| crystal | symmetry | method | result |
|---|---|---|---|
| MgNi2In | P4/mmm | DFT (r2SCAN) | plasma frequency 6.04 eV; rms Fermi velocity 5.98 ×10⁵ m/s; resistivity times mean free path 8.42 ×10⁻¹⁶ Ω m²; lowest plasma frequency 5.81 eV; highest plasma frequency 6.48 eV; resistivity times mean free path along best axis 8.42 ×10⁻¹⁶ Ω m² |
| LaAg2Ga2 | I4/mmm | DFT (r2SCAN) | field gradient Vzz (La) 5.70 ×10²¹ V/m²; field gradient's asymmetry (La) 0.00; quadrupole coupling size (La) 28.4 MHz; highest NQR line (La) 6.08 MHz; field gradient Vzz (Ag) 0.55 ×10²¹ V/m²; field gradient's asymmetry (Ag) 0.00 |
| TaMoO5 | C2/c | GW (G0W0@r2SCAN) | calculated least direct gap 1.18 eV; calculated band gap with spin-orbit coupling 1.11 eV; distance between the two spins' valence tops 1.61 eV; distance between the two spins' conduction bottoms 0.32 eV; quasiparticle weight at valence top 0.73; quasiparticle weight at conduction bottom 0.75 |
| Sr3Au5 | Cmcm | DFT (r2SCAN) | electrons per atom (filled shells, Au 5d) 9.8; band centre from the Fermi level (filled shells, Au 5d) -4.51 eV |